DFT results

| Compound | System | Functional | Remark | Result |
|---|---|---|---|---|
| bare Ru(0001) | tricarbonyl(1,3-cyclohexadiene)ruthenium adsorbed on a full inhibitor layer of acetylacetone (enol) (bound by Hacac → C5H7O2* + ½ H2; 2.5 per nm²), 1.57 nm² cell, gas at 10 Pa | transition-state theory on optB88-vdW//r2SCAN+rVV10 | not checked against measurements; with estimated vibrations | log10 of the equilibrium fractional coverage by the intact molecule, ignoring reactions (250 °C) -6.3 |
| amorphous Ta2O5 with 4.7 OH per nm² | (1-ethyl-1,4-cyclohexadiene)(ethylbenzene)ruthenium adsorbed, 1.27 nm² cell, gas at 10 Pa | transition-state theory on r2SCAN+rVV10 | not checked against measurements; one patch of a glass that a learned potential made; the slab has a lower form | log10 of the equilibrium fractional coverage by the intact molecule, ignoring reactions (250 °C) -1.4 |
| clean TiN(100) surface | MoO2Cl2 adsorbed on a full inhibitor layer of pyridine (bound by pyridine → C5H4N* + ½ H2; 4.5 per nm²), less one molecule per cell,, 1.78 nm² surface unit cell, gas-phase pressure of 10 Pa | transition-state theory on optB88-vdW//r2SCAN+rVV10 | not checked against measurements; the adsorbed precursor is ionized, so this holds only at about one per cell; with estimated vibrations | log10 of the equilibrium fractional coverage by the intact molecule, ignoring reactions (400 °C) -4.1 |
| methylated amorphous SiO2 with 2.8 Si-CH3/nm² and 1.4 OH/nm² (model of SiOCH) | tricarbonyl(trimethylenemethane)ruthenium adsorbed on a full inhibitor layer of benzoic acid (bound by PhCOOH + OH* → C7H5O2* + H2O; 0.7 per nm²), 1.45 nm² surface unit cell, gas-phase pressure of 10 Pa | transition-state theory on rev-vdW-DF2//r2SCAN+rVV10 | not checked against measurements; one patch of a glass that a learned potential made; the slab may have a lower form; with estimated vibrations | log10 of the equilibrium fractional coverage by the intact molecule, ignoring reactions (250 °C) -9.2 |